Simulation summary

| Formula | Case | Method | Remark | C_Q (e²qQ/h) of ¹¹⁵In [MHz] | Quadrupolar asymmetry |
|---|---|---|---|---|---|
| non-crystalline In-Ga oxide of metal composition In:Ga = 2:1 | In atom (bonded to 6 O; 3.02 Å from the defect) at an O vacancy holding one H (charge -1; as H on metal; the missing O was bonded to 2 In and 1 Ga; nearest metals Ga at 1.5 Å, In at 2.0 Å, In at 2.6 Å, In at 3.2 Å and Ga at 3.2 Å) | DFT (r2SCAN) | such values missed their lab check, which had only other elements; a learned potential made the glass; it may ionize in a larger cell; metals trap two of the electrons, and in HSE06 such forms are almost never as stable as charge +1 | 234 | 0.58 |
| amorphous In-Zn oxide (In:Zn = 5:1) | In atom (bonded to 5 O; 3.93 Å from the defect) at interstitial H (charge +1; as a hydroxyl; nearest metals Zn at 2.4 Å, In at 2.7 Å, In at 2.8 Å, In at 3.0 Å and In at 3.5 Å) | DFT (r2SCAN) | such values missed their lab check, which had only other elements; a learned potential made the glass | 250 | 0.75 |